First-principles data

Task: estimate the MS-PBEl result for the (010) surface of InSn3Bi (P21/m) (8.0 Å film) (remark: doubtful: it includes the strain energy of another functional's geometry).
Answer: surface energy 0.35 J m-2

Task: estimate the PET-OMat-S (machine-learned potential) result for Ga5Mg6N (R-3c, No. 167).
Answer: Hill-averaged shear modulus GH 15.36 GPa, modulus of elasticity (Hill average) 41.51 GPa, elastic modulus C11 60.89 GPa, elastic modulus C12 36.42 GPa, elastic modulus C13 39.79 GPa and elastic modulus C33 66.16 GPa

Task: estimate the PBEsol+DMFT result for a neutral carbon vacancy (site 2 of 6) in Mo2WCr3C6 (P3m1, No. 156) (periodic cell with 48 atoms).
Answer: largest long-lived d-shell local moment in the paramagnetic state 0.102 μ_B and max. instantaneous d moment 1.853 μ_B

Q: What does LDA give for AlAgCo2 (P-6m2, No. 187)?
A: The theoretical band-gap energy is 0.00 eV.

Task: estimate the SevenNet-0 (machine-learned potential) result for an aluminum substitutional on magnesium in Hg2Cd2MgS5 (I-4m2, No. 119) (substituted fraction x = 1/5).
Answer: substitution energy -0.11 eV

Task: estimate the HSE06 result for Ge substituting for P (site 1 of 4) in Al8P5Sb3 (Amm2) (1 in 20) (remark: doubtful: the k-mesh, or the interpolation on it, may be too coarse).
Answer: theoretical widest band gap in the vicinity of the Fermi level 1.181 eV

Q: What does GGA-PBEsol give for SnGe6S3Te4 (Cm, No. 8)?
A: The unit-cell parameter a is 7.198 Å, the b lattice parameter is 27.21 Å and the cell parameter along the c axis is 4.221 Å.

Q: What does LDA give for a phosphorus substitutional on sulfur (site 3 of 4) in MoWTa2S8 (Imm2, No. 44) (substituted fraction x = 1/16)?
A: The density of states within about 0.4 eV of the Fermi energy is 0.348 states/eV per atom.

Task: estimate the GGA-PBEsol result for a (10-10)-oriented surface of MoHf5N6 (P-62m, No. 189) (4.6 Å thin film).
Answer: surface energy 2.76 J m-2

Task: estimate the r²SCAN result for the (101) surface of BaAg4Zn4 (I4/m) (8.1 Å film).
Answer: WF 3.54 eV

Task: estimate the GGA-PBEsol result for an antimony substitutional on silicon (site 2 of 2) in BeMgSi2As4 (I-4, No. 82) (substituted fraction x = 1/16).
Answer: theoretical widest band gap in the vicinity of the Fermi level 0.617 eV and theoretical HOMO-LUMO gap 0.000 eV

Q: What does PBE0 give for CaH2PbO2Br2 (Cm, No. 8)?
A: The theoretical widest band gap in the vicinity of the Fermi level is 4.926 eV and the theoretical HOMO-LUMO gap is 4.926 eV.

Task: estimate the PET-OMat-S (machine-learned potential) result for Fe2YBSi (I4mm, No. 107) (remark: without LO-TO splitting).
Answer: highest phonon wavenumber at q = 0 (without LO–TO splitting) 494 cm-1

Q: What does r²SCAN give for a (100) film of ScAu8Ag2 (about 14 Å thick (on the ordered crystal's own axes))?
A: The WF is 4.30 eV.

Task: estimate the HSE06 result for a rhodium substitutional on gallium in ZnGaInO4 (R3m, No. 160) (substituted fraction x = 1/4).
Answer: theoretical widest band gap in the vicinity of the Fermi level 2.314 eV, theoretical HOMO-LUMO gap 2.314 eV, M_tot per cell 2 μ_B and largest single-site spin moment (m_max) 1.472 μ_B
In the lab, undoped ZnGaInO4 (phase not stated) shows a band gap of 3.4 eV.

Q: What does r2SCAN+rVV10 give for a neutral Ca vacancy in CaNiSb2 (P4/nmm) (32-atom cell)?
A: The density of states within about 0.4 eV of the Fermi energy is 0.543 states/eV per atom.